DFT results

Sn₂CoLa (Pnma) by r2SCAN -> D(EF) 0.24 per eV per atom
Pd₂W (Immm) by r2SCAN -> D(EF) 0.55 per eV per atom
Y2CuAl (Fm-3m) by r2SCAN -> D(EF) 0.64 per eV per atom
Ca3EuPt2Si6 (P6/mmm) by r2SCAN -> D(EF) 0.24 per eV per atom
AlIn₃Sr₃ (C2/m) by r2SCAN -> D(EF) 0.63 per eV per atom
Sn₃PdNi₂Sc₃ (P6̄2m) by r2SCAN -> D(EF) 0.34 per eV per atom
Sc₉Te₂ (Cmc2₁) by r2SCAN -> D(EF) 0.69 per eV per atom
BiInMg (F4̄3m) by r²SCAN+rVV10 -> D(EF) 0.017 per eV per atom
Ga₃Au₄CaBa₂ (P4̄m2) by r2SCAN -> D(EF) 0.55 per eV per atom
Pd₉Ti₂Y (P4/mmm) by r2SCAN -> D(EF) 0.14 per eV per atom
Sc4Mn2Cu3C3 (C2/c) by r2SCAN -> D(EF) 0.39 per eV per atom
Zn₂SrGe₂ (I4/mmm) by r2SCAN -> D(EF) 0.32 per eV per atom
Ca5Rh2Sb (I4/mcm) by r2SCAN -> D(EF) 0.44 per eV per atom
Cu₃IrLa₂ (Fmmm) by r2SCAN -> D(EF) 0.57 per eV per atom
Pt₂PdMg (P4/mmm) by r2SCAN -> D(EF) 1.01 per eV per atom
Al₂CuS₄ (Fd3̄m) by r2SCAN -> D(EF) 0.53 per eV per atom